First-principles data

Y2NiZn [Amm2] was studied in PBEsol+DMFT, where its highest long-lived on-site d-electron moment in the paramagnetic (PM) phase equals 0.044 μB, its largest instantaneous d-electron local moment equals 1.004 μB and its mass enhancement factor equals 1.044.

Sn3Ge6Si [R3m] was studied in GGA-PBEsol, where its frequency of the lowest Γ-point optical mode (negative values denote imaginary frequencies) equals 32.85 cm-1.

Within TPSS, AlCo2Si [Fm-3m] (-0.8% biaxial strain in the (110) plane) is found to have a near-Fermi-level density of states (DOS, window half-width ≈ 0.2 eV) of 0.282 states/eV per atom, a mean Fermi speed of 6.199 10⁵ m/s, a spin polarization near EF of 63.10 % and a largest atomic spin magnetic moment of 0.618 μB.

Within HSEsol, AlHf2Si2 [Immm] is found to have a near-Fermi-level density of states (DOS, window half-width ≈ 0.2 eV) of 0.340 states/eV per atom.

Within r²SCAN, InAl4As4Sb [Imm2] is found to have a lattice constant a of 4.145 Å, a lattice constant b of 4.145 Å, a unit-cell parameter c of 29.31 Å, a mass per unit volume of 4.249 g/cm3 and a mean distance to the closest neighbouring atom of 2.510 Å.

Within GGA-PBEsol, Ca2CdWO6 [R3] is found to have a volume of 13 Å^3/atom.

Within PET-OMAD-S (machine-learned potential), CuY3Zn2 [P-3m1] is found to have an incompressibility of 64 GPa.

Within SevenNet-l3i5+D3(BJ) (machine-learned potential), LiNa3Se2 [P-4m2] is found to have a GH of 14.34 GPa, a Young's modulus (Voigt–Reuss–Hill average) of 36.68 GPa, a stiffness matrix element C11 of 48.10 GPa, a stiffness matrix element C12 of 18.22 GPa, a stiffness matrix element C13 of 16.90 GPa and a stiffness matrix element C33 of 48.11 GPa.

LuNaO2 [P63/mmc] was studied in DD-PBE0+SOC, where its calculated minimum vertical band gap equals 6.397 eV.

Within GFN1-xTB (tight binding), CSi7 [Amm2] (+3.38% shear strain between [100] and [001]) is found to have a calculated band gap Eg of 0.0 eV.

ScRhAu2 [P4/mmm] (+1.5% uniaxial strain along [110]) was studied in mBEEF, where its volume equals 16 Å^3/atom.

Within HSE06, Ba2OTe [P4/mmm] (remark: doubtful: it includes the strain energy of another functional's geometry) is found to have an energy of mixing ΔE_mix (reference states: BaO and BaTe, both in space group Fm-3m) of 553.5 meV atom⁻¹.